Simulation summary

formula  symmetry  functional  remark  result
GeSi2  No. 156  PBEsol on HSE06 bands with spin–orbit coupling  doubtful  hole mobility at 300 K (in the basal plane) 1409 cm²/(V s); hole mobility at 300 K (across the stress, on average) 1409 cm²/(V s)
Fe3Ag3O4  No. 166  r2SCAN meta-GGA  not the ground state  net magnetic moment 1.1 μB/atom